{"compound": "WTa", "space_group": "Fd-3m", "method": "r²SCAN", "Re ε_r at 633 nm wavelength": -0.65}
{"compound": "Pt3BaSi", "space_group": "P4mm", "method": "r²SCAN", "Re ε_r at 633 nm wavelength": -0.51}
{"compound": "Rh4SmB4", "space_group": "P42/nmc", "method": "r²SCAN", "Re ε_r at 633 nm wavelength": 0.25}
{"compound": "Al2Fe3Si", "space_group": "P-3m1", "method": "r²SCAN", "Re ε_r at 633 nm wavelength": 0.03}
{"compound": "AlGa2Co3", "space_group": "P4/mmm", "method": "r²SCAN", "Re ε_r at 633 nm wavelength": 1.7}
{"compound": "Pt12Si5", "space_group": "I4/m", "method": "r²SCAN", "Re ε_r at 633 nm wavelength": -0.14}
{"compound": "Fe3Co4Ge2", "space_group": "P-3m1", "method": "r²SCAN", "Re ε_r at 633 nm wavelength": 2.4}
{"compound": "PtV3C", "space_group": "R-3m", "method": "r²SCAN", "Re ε_r at 633 nm wavelength": 4.0, "dielectric loss factor ε″ at 633 nm wavelength": 24}
{"compound": "TaNi4Al3", "space_group": "R-3m", "method": "r²SCAN", "Re ε_r at 633 nm wavelength": 0.55}
{"compound": "UTaB4", "space_group": "P6/mmm", "method": "r²SCAN", "Re ε_r at 633 nm wavelength": 0.38}
{"compound": "LaSbSe", "space_group": "P4/nmm", "method": "r2SCAN+rVV10", "Re ε_r at 633 nm wavelength": 2.8}
{"compound": "InPdHo", "space_group": "P-62m", "method": "r²SCAN", "Re ε_r at 633 nm wavelength": 0.00}
{"compound": "V3Ta2B6", "space_group": "Cmmm", "method": "r²SCAN", "Re ε_r at 633 nm wavelength": 0.51}
{"compound": "Co2CaSiP", "space_group": "I4mm", "method": "r²SCAN", "Re ε_r at 633 nm wavelength": 0.54}
{"compound": "AlFe6Si", "space_group": "P4/mmm", "method": "r²SCAN", "Re ε_r at 633 nm wavelength": 0.61}
{"compound": "Co8N", "space_group": "Fm-3m", "method": "r²SCAN", "Re ε_r at 633 nm wavelength": -5.3}